{"compound": "O_3≡Si• defect near the SiO2/Si(001) interface (model 3)", "system": "3.6 Å into the amorphous SiO2 from interface 2, total charge 0, reaction: Si-H + H′2 → Si-H′ + HH′", "method": "HISS", "remark": "one path at one site in one model; the same calculation in HSE06 missed its lab check", "IS energy vs. isolated neutral passivated site + H2(g) [eV]": 0.33, "relative energy of the transition structure (zero: neutral passivated defect alone + gaseous H2) [eV]": 2.85, "energy of the final state with respect to the neutral passivated site alone and a free H2 molecule [eV]": 0.00}
{"compound": "a Si dangling bond (backed by two Si and one O) near the interface of HfO2/SiO2 on Si(001)", "system": "0.6 Å into the Si from interface 1, the upper (001) face of Si against SiO2, total charge 0, reaction: Si-H + H′2 → Si-H′ + HH′", "method": "r2SCAN+rVV10", "remark": "one path at one site in one model; the same calculation in HSE06 missed its lab check", "IS energy vs. isolated neutral passivated site + H2(g) [eV]": 0.48, "energy of the final state with respect to the neutral passivated site alone and a free H2 molecule [eV]": 0.00}